Computed values

Compound	Space group	Case	Functional	Remark	Result
α-Al$_2$O$_3$	-	interstitial tantalum atom (Ta$_{i}$), charge +2, spin 1/2, about Ci symmetry, nucleus: O with 4 Al at 1.90 to 2.22 Å and 1 Ta at 2.08 Å, 2.08 Å from the atom with the most spin, mean of 2 alike	HSE06	this charge is never the stable one	isotropic ¹⁷O hyperfine coupling a -0.14 MHz; axial ¹⁷O hyperfine coupling b (A∥ = a + 2b) -5.01 MHz; quadrupole coupling eQVzz/h of ¹⁷O -1.71 MHz; field-gradient asymmetry η 0.59; net spin on the atom (in its Voronoi cell) 0.038 electrons; net p spin on the atom (in its PAW sphere) 0.013 electrons
monoclinic ZrO$_2$	-	tantalum replacing zirconium next to yttrium replacing zirconium (TaZr–YZr), charge -1, spin 1/2, about C1 symmetry, nucleus: O with 1 Zr at 2.01 Å, 1 Ta at 2.03 Å and 1 Y at 2.29 Å, 2.03 Å from the atom with the most spin	DD-PBE0 on HSE06 geometries	-	isotropic ¹⁷O hyperfine coupling a 5.02 MHz; axial ¹⁷O hyperfine coupling b (A∥ = a + 2b) -2.56 MHz; quadrupole coupling eQVzz/h of ¹⁷O -1.75 MHz; net spin on the atom (in its Voronoi cell) 0.033 electrons
bixbyite In$_2$O$_3$	Ia$\bar{3}$, #206	magnesium replacing indium next to silicon replacing indium (MgIn–SiIn), charge +1, spin 1/2, on the In site with 6 O at a mean 2.18 Å and the In site with 6 O at a mean 2.19 Å, about C1 symmetry, nucleus: O with 4 In at 2.13 to 2.23 Å, 2.67 Å from the atom with the most spin	DD-PBE0 on HSE06 geometries	a lower, rearranged state exists	isotropic ¹⁷O hyperfine coupling a -4.53 MHz; axial ¹⁷O hyperfine coupling b (A∥ = a + 2b) -7.49 MHz; quadrupole coupling eQVzz/h of ¹⁷O 0.83 MHz; net spin on the atom (in its Voronoi cell) 0.038 electrons
monoclinic HfO$_2$	-	aluminum replacing hafnium next to tantalum replacing hafnium (AlHf–TaHf), charge +1, spin 1/2, about C1 symmetry, nucleus: O with 1 Al at 1.84 Å and 2 Hf at 2.04 to 2.14 Å, 2.64 Å from the atom with the most spin	HSE06	a lower, rearranged state exists	isotropic ¹⁷O hyperfine coupling a -8.52 MHz; axial ¹⁷O hyperfine coupling b (A∥ = a + 2b) -7.44 MHz; quadrupole coupling eQVzz/h of ¹⁷O -1.22 MHz; field-gradient asymmetry η 0.42; net spin on the atom (in its Voronoi cell) 0.041 electrons; net s spin on the atom (in its PAW sphere) 0.001 electrons
α-quartz GeO$_2$	-	yttrium replacing germanium next to yttrium replacing germanium (YGe–YGe), charge -1, spin 1/2, about C1 symmetry, nucleus: O with 2 Ge at 1.74 to 1.75 Å, 2.65 Å from the atom with the most spin	HSE06	this charge is never the stable one	isotropic ¹⁷O hyperfine coupling a -1.77 MHz; axial ¹⁷O hyperfine coupling b (A∥ = a + 2b) -6.18 MHz; quadrupole coupling eQVzz/h of ¹⁷O -7.68 MHz; field-gradient asymmetry η 0.58; net spin on the atom (in its Voronoi cell) 0.031 electrons; net p spin on the atom (in its PAW sphere) 0.028 electrons
rutile TiO$_2$	-	cobalt replacing titanium (CoTi), charge 0, spin 1/2, about C1 symmetry, nucleus: O with 2 Ti at 1.87 to 2.07 Å and 1 Co at 1.89 Å, 1.89 Å from the atom with the most spin	DD-PBE0 on HSE06 geometries	a lower, rearranged state exists	isotropic ¹⁷O hyperfine coupling a -1.92 MHz; axial ¹⁷O hyperfine coupling b (A∥ = a + 2b) 5.67 MHz; quadrupole coupling eQVzz/h of ¹⁷O -5.50 MHz; net spin on the atom (in its Voronoi cell) 0.003 electrons
hafnon (HfSiO$_4$)	-	lanthanum replacing hafnium (LaHf), charge +1, spin 1, about C1 symmetry, nucleus: O with 1 Si at 1.60 Å, 1 Hf at 2.12 Å and 1 La at 2.44 Å, 2.41 Å from the atom with the most spin	DD-PBE0 on HSE06 geometries	the defect's images may have set the spin's place	isotropic ¹⁷O hyperfine coupling a -2.81 MHz; axial ¹⁷O hyperfine coupling b (A∥ = a + 2b) -7.99 MHz; quadrupole coupling eQVzz/h of ¹⁷O 3.58 MHz; net spin on the atom (in its Voronoi cell) 0.087 electrons
HfZrO4	Pc	Mn on Hf's site, polar orthorhombic phase, Hf and Zr in alternate (001) planes, charge +1, spin 2, about C1 symmetry, nucleus: O with 2 Hf at 2.01 to 2.23 Å and 1 Zr at 2.16 Å, 4.01 Å from the atom with the most spin	HSE06	a state with opposed spins is lower; the ground state is unsure	isotropic ¹⁷O hyperfine coupling a -2.37 MHz; axial ¹⁷O hyperfine coupling b (A∥ = a + 2b) -2.23 MHz; quadrupole coupling eQVzz/h of ¹⁷O 1.73 MHz; field-gradient asymmetry η 0.53; net spin on the atom (in its Voronoi cell) 0.047 electrons; net s spin on the atom (in its PAW sphere) 0.002 electrons
β-Ga2O3	C2/m	Sn on Ga's site next to a vacancy of Ga, charge 0, spin 1, on the Ga site with 4 O at a mean 1.84 Å and the Ga site with 4 O at a mean 1.84 Å, about C2h symmetry, nucleus: O with 2 Ga at 1.98 Å, with the most spin, mean of 2 alike	PBEsol on HSE06 geometries	-	isotropic ¹⁷O hyperfine coupling a -13.2 MHz; axial ¹⁷O hyperfine coupling b (A∥ = a + 2b) -57.2 MHz; quadrupole coupling eQVzz/h of ¹⁷O -11.6 MHz; net spin on the atom (in its Voronoi cell) 0.796 electrons
cubic Y$_2$O$_3$	-	bismuth replacing yttrium (BiY), charge -1, spin 1/2, on the Y site with 6 O at a mean 2.28 Å, about C3 symmetry, nucleus: O with 3 Y at 2.19 to 2.28 Å, 2.61 Å from the atom with the most spin, mean of 3 alike	r2SCAN on HSE06 geometries	this charge is never the stable one; in a test radical the isotropic part was over 25% off the all-electron value	isotropic ¹⁷O hyperfine coupling a -34.0 MHz; axial ¹⁷O hyperfine coupling b (A∥ = a + 2b) -5.67 MHz
zircon (ZrSiO$_4$)	-	fluorine replacing oxygen next to nitrogen replacing oxygen (FO–NO), charge -1, spin 1/2, about Cs symmetry, nucleus: O with 1 Si at 1.62 Å and 2 Zr at 2.14 to 2.27 Å, 2.27 Å from the atom with the most spin	HSE06	this charge is never the stable one	isotropic ¹⁷O hyperfine coupling a 1.49 MHz; axial ¹⁷O hyperfine coupling b (A∥ = a + 2b) -0.74 MHz; quadrupole coupling eQVzz/h of ¹⁷O -3.23 MHz; field-gradient asymmetry η 0.50; net spin on the atom (in its Voronoi cell) 0.010 electrons; net p spin on the atom (in its PAW sphere) -0.001 electrons
rutile SnO$_2$	-	silver replacing tin (AgSn), charge -1, spin 1, about D2h symmetry, nucleus: O with 2 Sn at 2.02 Å and 1 Ag at 2.14 Å, 2.14 Å from the atom with the most spin, mean of 4 alike	HSE06	-	isotropic ¹⁷O hyperfine coupling a -37.9 MHz; axial ¹⁷O hyperfine coupling b (A∥ = a + 2b) -15.0 MHz; quadrupole coupling eQVzz/h of ¹⁷O 7.51 MHz; field-gradient asymmetry η 0.16; net spin on the atom (in its Voronoi cell) 0.176 electrons; net s spin on the atom (in its PAW sphere) 0.010 electrons
α-quartz SiO2	P3221	C on O's site next to interstitial Cu, charge +2, spin 1/2, about C1 symmetry, nucleus: O with 2 Si at 1.58 to 1.64 Å, 2.81 Å from the atom with the most spin	HSE06	may be spin-contaminated	isotropic ¹⁷O hyperfine coupling a -9.19 MHz; axial ¹⁷O hyperfine coupling b (A∥ = a + 2b) -6.59 MHz; quadrupole coupling eQVzz/h of ¹⁷O -5.26 MHz; field-gradient asymmetry η 0.12; net spin on the atom (in its Voronoi cell) 0.038 electrons; net s spin on the atom (in its PAW sphere) 0.001 electrons
MgO	-	boron replacing magnesium next to titanium replacing magnesium (BMg–TiMg), charge +2, spin 1/2, about C1 symmetry, nucleus: O with 1 Ti at 2.09 Å and 5 Mg at 2.11 to 2.12 Å, 2.09 Å from the atom with the most spin	DD-PBE0 on HSE06 geometries	-	isotropic ¹⁷O hyperfine coupling a 0.65 MHz; axial ¹⁷O hyperfine coupling b (A∥ = a + 2b) -3.89 MHz; quadrupole coupling eQVzz/h of ¹⁷O 0.82 MHz; net spin on the atom (in its Voronoi cell) 0.026 electrons